{"formula": "GaF3(01-12) at its fivefold site", "case": "ligand transfer F* + Si(CH3)4 → CH3* + SiF(CH3)3, which hands CH3 to a top Ga atom (originally bonded to 5 F), 2.01 nm² cell", "xc": "r²SCAN+rVV10", "bond length of the newly formed C–Ga bond in the product state [angstrom]": 1.94}